imiterite HgAg2S2 / PBE / calculated density: 7.49 g/cm^3 / E_hull (compound itself excluded from the hull): 33 meV/atom / cohesive energy: 2.34 eV/atom [measured: density 7.846 g/cm³ (imiterite, calculated from cell, X-ray)]
rhombohedral RhPo6Cl3 [R-3c] / r²SCAN+rVV10 / calculated density: 7.75 g/cm^3 / E_hull (compound itself excluded from the hull): -4 meV/atom / cohesive energy: 2.92 eV/atom
Cs2SeCl6 [Fm-3m] / r²SCAN+rVV10 / calculated density: 3.48 g/cm^3 / E_hull (compound itself excluded from the hull): -120 meV/atom / cohesive energy: 2.80 eV/atom
rhombohedral BiYTeI [R-3m] / r²SCAN+rVV10 / calculated density: 6.07 g/cm^3 / E_hull (compound itself excluded from the hull): 62 meV/atom / cohesive energy: 3.89 eV/atom
monoclinic PbInHg2Cs2 [C2/m] / r2SCAN / calculated density: 7.64 g/cm^3 / cohesive energy: 1.44 eV/atom / DOS at the Fermi level: 0.62 per eV per atom
rhombohedral Bi2BaS4 [R-3m] / r²SCAN+rVV10 / calculated density: 5.84 g/cm^3 / E_hull (compound itself excluded from the hull): 138 meV/atom / cohesive energy: 3.75 eV/atom
α-VO(SO4) [P4/n] / r²SCAN+U+rVV10 / calculated density: 3.52 g/cm^3 [measured: density 3.36 g/cm³ (α, powder, X-ray density)]
trigonal manganese(II) hexacyanoruthenate(II) [P-31m] / r2SCAN / calculated density: 2.88 g/cm^3 / E_hull (compound itself excluded from the hull): 149 meV/atom / cohesive energy: 5.83 eV/atom
monoclinic PaCI3 [C2/m] / r²SCAN+rVV10 / calculated density: 6.31 g/cm^3 / cohesive energy: 4.45 eV/atom / DOS at the Fermi level: 0.226 per eV per atom
AgAl2Te3Br [Cm] / r²SCAN+rVV10 / calculated density: 4.63 g/cm^3 / E_hull (compound itself excluded from the hull): 39 meV/atom / cohesive energy: 3.36 eV/atom
Hg3VS2F6 [C2/m] / r²SCAN+rVV10 / calculated density: 6.51 g/cm^3 / E_hull (compound itself excluded from the hull): -20 meV/atom / cohesive energy: 3.42 eV/atom
trigonal Sn2Ir2NbSb [P3m1] / r2SCAN / calculated density: 11.11 g/cm^3 / E_hull (compound itself excluded from the hull): 76 meV/atom / cohesive energy: 5.39 eV/atom / DOS at the Fermi level: 0.22 per eV per atom
ScRh3B [P3m1], no spin / r2SCAN / calculated density: 8.65 g/cm^3 / cohesive energy: 5.99 eV/atom / DOS at the Fermi level: 0.614 per eV per atom
triclinic La3CO2I3 [P-1] / r2SCAN / calculated density: 5.35 g/cm^3 / E_hull (compound itself excluded from the hull): 26 meV/atom / cohesive energy: 5.60 eV/atom
orthorhombic mercuric bromoiodide [Pnma] / r²SCAN+D4 / calculated density: 6.17 g/cm^3
TiV4O5 [P-1] / r2SCAN / calculated density: 5.61 g/cm^3 / E_hull (compound itself excluded from the hull): 151 meV/atom / cohesive energy: 6.01 eV/atom
RaGdMn2O5 [P4/mmm] / r2SCAN / calculated density: 7.93 g/cm^3 / E_hull (compound itself excluded from the hull): -54 meV/atom / cohesive energy: 5.65 eV/atom / DOS at the Fermi level: 0.09 per eV per atom
monoclinic Ti2NaRbO5 [Cm] / r²SCAN+rVV10 / calculated density: 3.43 g/cm^3 / E_hull (compound itself excluded from the hull): 69 meV/atom / cohesive energy: 5.78 eV/atom
orthorhombic Zn2CuHf4 [Cmmm] / r2SCAN / calculated density: 12.04 g/cm^3 / E_hull (compound itself excluded from the hull): 65 meV/atom / cohesive energy: 4.75 eV/atom / DOS at the Fermi level: 0.86 per eV per atom
trigonal Lu2O2CN2 [P-3m1] / r2SCAN / calculated density: 7.65 g/cm^3 / E_hull (compound itself excluded from the hull): -46 meV/atom / cohesive energy: 6.87 eV/atom
trigonal Al2Ni2Si [P-3m1] / PBE / calculated density: 4.98 g/cm^3 / E_hull (compound itself excluded from the hull): -18 meV/atom / cohesive energy: 4.75 eV/atom / DOS at the Fermi level: 0.26 per eV per atom
SnO2 [Imm2] / r2SCAN / calculated density: 6.96 g/cm^3 / E_hull (compound itself excluded from the hull): 139 meV/atom / cohesive energy: 4.71 eV/atom [measured: SnO2 (cassiterite, P42/mnm): density 6.99 g/cm³ (gem-quality mineral); SnO2 (tetragonal, P42/mnm): cohesive energy 4.77 eV per atom (atomization enthalpy at 298 K, thermochemical cycle)]
cubic ScFe4Cu3O12 [Im-3] / r²SCAN+U / calculated density: 5.50 g/cm^3
CsCl-type MgYb / r2SCAN / calculated density: 5.71 g/cm^3 / cohesive energy: 1.97 eV/atom / DOS at the Fermi level: 1.17 per eV per atom